First-principles data

According to HSE06, InCu2Ca2 (Immm) has a mean density of states in a window of roughly ±0.2 eV centred on E_F of 0.317 states/eV per atom.

At the PBEsol level, Al5Ir (Pmmm) (+2.4% isotropic strain within the (010) plane) shows a mean density of states in a window of roughly ±0.2 eV centred on E_F of 0.359 states/eV per atom, an E_strain of 10.14 meV atom⁻¹ and a mean in-plane normal stress in the tension-positive convention of 4.384 GPa.

According to WC, Pb3SnCGe3 (P3m1) has a mean density of states in a window of roughly ±0.2 eV centred on E_F of 0.251 states/eV per atom.

At the SCAN level, NiRuSr (Imma) shows a mean density of states in a window of roughly ±0.2 eV centred on E_F of 0.891 states/eV per atom.

According to PBEsol, rutile NbO2 (P4_2/mnm) has a mean density of states in a window of roughly ±0.2 eV centred on E_F of 0.496 states/eV per atom.

At the r2SCAN+rVV10 level, ReSnS4 (R3m) shows a mean density of states in a window of roughly ±0.2 eV centred on E_F of 0.344 states/eV per atom.

At the r2SCAN+SOC level, SnPdAg (Amm2) (in the AgInSn lattice) shows a mean density of states in a window of roughly ±0.2 eV centred on E_F of 0.378 states/eV per atom and an average electron speed at the Fermi level of 7.750 10⁵ m/s.

According to vdW-DF-C09, Cu4NbMg (F-43m) (in the MgZrCu4 lattice) has a mean density of states in a window of roughly ±0.2 eV centred on E_F of 0.865 states/eV per atom.